formula; space group; case; theory; ab-plane electron-phonon resistivity at room temperature [uOhm cm]; c-axis electron-phonon resistivity at room temperature [uOhm cm]; electron-phonon coupling parameter; electronic mean free path ℓ at room temperature [nm]
Zr₂CN; No. 123; superlattice with 1/1 periodicity; r2SCAN meta-GGA; 15.44; 13.15; 0.497; 8.510